Calculated properties

SSeW (P-3m1), interstitial zinc atom / the study of a defect in HSE06 (with r2SCAN+rVV10's lattice and size correction) / defect's donor level by HSE06, below the conduction-band bottom: 0.40 eV / defect's deepest level by HSE06, from the nearer band edge: 0.64 eV
C4Nb4Ti (I4/m) / DFT (PBEsol) / shear modulus: 156 GPa / Young's modulus: 385 GPa
Rb2CdSiSe4 (I-42m) / r2SCAN meta-GGA / magnetic moment: 0.00 μB/atom
KPRu (P4/nmm) / r2SCAN meta-GGA / volume: 28.1 Å³/atom
As3PSi2Zn2 (C2) / HSE06 hybrid DFT / calculated band gap: 1.79 eV
BaPb3Te4 (Cmmm), neutral vacant lead site, Pb-rich / r2SCAN+rVV10 / formation energy: 2.32 eV
PaSc3 (P-6m2) / DFT (PBEsol) (remark: the magnetic order is undecided) / magnetic moment: 0.15 μB/atom
La2Al2Sn (Cmcm) / r2SCAN meta-GGA (remark: the magnetic order is undecided) / magnetic moment: 0.00 μB/atom
Ca5Ge3 (I4/mcm) / r2SCAN meta-GGA / mean energy of a set of vacancies: 1.30 eV
In2PbY (P4/mmm), (001) slab / r2SCAN meta-GGA / surface energy: 0.69 J/m2
Ho5Tl4 (P63/mcm) / r2SCAN meta-GGA / formation energy: -0.46 eV/atom
Mg3Si2 (P4/mbm) / r2SCAN meta-GGA / density: 2.25 g/cm³ / energy above competing phases: 125 meV/atom / cohesive energy: 2.95 eV/atom / states at Fermi level: 0.23 per eV per atom